First-principles data

orthorhombic Ta2O5 (Cmmm), (010) slab, t_film = 6.5 Å by LDA → mean nearest-neighbour distance 1.917 Å, z_max − z_min of the slab's atomic positions 4.515 Å, closest atom–atom distance 1.870 Å
monoclinic In2AlPAs2 (Cm), (010) slab, t_film = 6.2 Å by LDA → mean nearest-neighbour distance 2.437 Å, z_max − z_min of the slab's atomic positions 4.724 Å, closest atom–atom distance 2.307 Å
orthorhombic FeNi3B2 (Fmm2), (110) slab, t_film = 3.6 Å by GGA-PBE → mean nearest-neighbour distance 1.943 Å, z_max − z_min of the slab's atomic positions 2.541 Å, closest atom–atom distance 1.823 Å
orthorhombic TiPdAlAs (Pmn21), (100) slab, t_film = 5.4 Å by GGA-PBE → mean nearest-neighbour distance 2.463 Å, z_max − z_min of the slab's atomic positions 4.409 Å, closest atom–atom distance 2.403 Å